Simulation summary

Compound, Space group, System, Theory, Remark, Result
LuInSn2, #129, -, rev-vdW-DF2, -, average DOS within approximately ±0.2 eV of the Fermi level 0.440 states/eV per atom
L12 TiCo3, Pm-3m, +2.4% uniaxial strain along [111], LDA, -, average DOS within approximately ±0.2 eV of the Fermi level 1.363 states/eV per atom; average Fermi velocity 2.405 10⁵ m/s; spin polarization near the Fermi level -9.31 %; largest atomic spin magnetic moment 0.098 μ_B
LaCu3Al2, #191, in the LaAg3Al2 lattice, MS-PBEl, -, average DOS within approximately ±0.2 eV of the Fermi level 0.556 states/eV per atom
Na4SrCS, P-6m2, -, WC, -, average DOS within approximately ±0.2 eV of the Fermi level 0.221 states/eV per atom
La2Cr2C3, #12, -, GAM, -, average DOS within approximately ±0.2 eV of the Fermi level 0.724 states/eV per atom
VS2, #136, [001]–[110] shear strain: +1.12%, OFR2, -, average DOS within approximately ±0.2 eV of the Fermi level 0.844 states/eV per atom; energy relative to the unstrained structure 0.467 meV/atom; shear component of the stress tensor 0.807 GPa
UPt, #63, "+3.6% biaxial strain in (001), no Poisson relaxation", TM, -, average DOS within approximately ±0.2 eV of the Fermi level 2.164 states/eV per atom; average Fermi velocity 1.529 10⁵ m/s; spin polarization near the Fermi level 45.90 %
CaIrAu, #74, -, HSE06, "doubtful: the k-mesh, or the interpolation on it, may be too coarse", average DOS within approximately ±0.2 eV of the Fermi level 0.532 states/eV per atom
SrPd2GeP, #107, -, MS0, -, average DOS within approximately ±0.2 eV of the Fermi level 0.435 states/eV per atom
Zr2Ni4ZnAl, P-3m1, -, PBEsol, -, average DOS within approximately ±0.2 eV of the Fermi level 0.700 states/eV per atom; G_Hill 59.87 GPa; aggregate Young's modulus Y (VRH) 159.9 GPa; elastic modulus C11 248.7 GPa; elastic modulus C12 129.5 GPa; elastic modulus C13 113.0 GPa
MnCo2Zn3, #65, -, r2SCAN, -, average DOS within approximately ±0.2 eV of the Fermi level 0.484 states/eV per atom; spin polarization near the Fermi level -50.01 %; largest atomic spin magnetic moment 3.452 μ_B
Zr3Rh, Pm-3n, on the lattice of Nb3Rh, HSE06, -, average DOS within approximately ±0.2 eV of the Fermi level 0.642 states/eV per atom